{"formula": "Ru4Co2PtNi", "sg": "Amm2", "xc": "r2SCAN", "ρ [g/cm3]": 12.54, "mean nearest-neighbour (NN) spacing [Å]": 2.561, "lattice constant a [Å]": 4.228, "b [Å]": 5.323, "c-axis length [Å]": 9.134, "average Pt-site bond length (12 nearest neighbors) [Å]": 2.643}